Simulation summary

crystal & space group & functional & result \\
\hline
Ca$_4$P$_2$BrCl & I$\bar{4}$ & MACE-MPA-0 (machine-learned potential) & elastic constant C$_{44}$ 10.02 GPa; Hill-averaged Poisson ratio 0.337; aggregate compressional wave velocity V$_P$ 4.200 km/s; aggregate shear-wave velocity V$_S$ 2.084 km/s; θ$_D$^el 211.8 K \\
intermetallic CrPt$_2$ & I4/mmm & PBEsol & V/N 14 Å³/atom \\